Computed values

With r2SCAN+D3(BJ), we obtain for HfZr2S6 (space group C2/m) a unit-cell parameter a of 13.31 angstrom, a lattice parameter b of 3.658 angstrom, a cell parameter along the c axis of 8.627 angstrom, a mass density of 4.515 g cm⁻³, an average nearest-neighbor distance ⟨dNN⟩ of 2.549 angstrom and a conventional unit cell angle β of 104.4 deg.

With r2SCAN, we obtain for RuNiAgAl2 (space group I4mm) a unit-cell parameter a of 2.985 angstrom, a cell parameter along the c axis of 15.25 angstrom, a mass density of 7.861 g cm⁻³, an average nearest-neighbor distance ⟨dNN⟩ of 2.542 angstrom, a shortest Ru nearest-neighbour distance of 2.512 angstrom and a longest Ru–neighbour distance in the first coordination sphere of 3.118 angstrom.

With PBEsol, we obtain for Cd2I3Cl3 (space group C2) (biaxially strained by +2% in the (001) plane) a unit-cell parameter a of 12.86 angstrom, a lattice parameter b of 6.610 angstrom, a cell parameter along the c axis of 10.25 angstrom, a mass density of 3.417 g cm⁻³, an average nearest-neighbor distance ⟨dNN⟩ of 2.573 angstrom and a shortest Cl nearest-neighbour distance of 2.489 angstrom.

With r2SCAN, we obtain for SrLu2Se4 (space group Fd-3m) a unit-cell parameter a of 12.01 angstrom, a mass density of 5.772 g cm⁻³ and an average nearest-neighbor distance ⟨dNN⟩ of 2.844 angstrom. As measured, SrLu2Se4 (CaFe2O4 type, Pnma) has a density of 6.74 g/cm³ (X-ray density).

Calculations on CoTeI (space group Pmmn) (pressurized to 2 GPa) with r2SCAN+rVV10 yield a unit-cell parameter a of 3.750 angstrom, a lattice parameter b of 5.036 angstrom, a cell parameter along the c axis of 7.808 angstrom, a mass density of 7.061 g cm⁻³, an average nearest-neighbor distance ⟨dNN⟩ of 2.535 angstrom and a shortest Co nearest-neighbour distance of 2.520 angstrom.

With r2SCAN, we obtain for Y4Si3Ge (space group Cm) a unit-cell parameter a of 8.577 angstrom, a lattice parameter b of 7.736 angstrom, a cell parameter along the c axis of 5.716 angstrom, a mass density of 4.842 g cm⁻³, an average nearest-neighbor distance ⟨dNN⟩ of 2.737 angstrom and a conventional unit cell angle β of 112.0 deg.

Calculations on InGaSSe (space group P3m1) (biaxially strained by +1.5% in the (0001) plane) with r2SCAN+D3(BJ) yield a unit-cell parameter a of 3.856 angstrom, a cell parameter along the c axis of 8.019 angstrom, a mass density of 4.753 g cm⁻³, an average nearest-neighbor distance ⟨dNN⟩ of 2.512 angstrom, a shortest Se nearest-neighbour distance of 2.605 angstrom and a longest Se–neighbour distance in the first coordination sphere of 2.605 angstrom.

With rVV10, we obtain for PdSe2 (space group P2_1/c) (biaxially strained by -2% in the (001) plane) a unit-cell parameter a of 4.157 angstrom, a lattice parameter b of 5.807 angstrom, a cell parameter along the c axis of 6.026 angstrom, a mass density of 6.464 g cm⁻³, an average nearest-neighbor distance ⟨dNN⟩ of 2.479 angstrom and a shortest Pd nearest-neighbour distance of 2.507 angstrom. As measured, unstrained PdSe2 (distorted pyrite-type orthorhombic, Pbca) has a density of 6.77 g/cm³.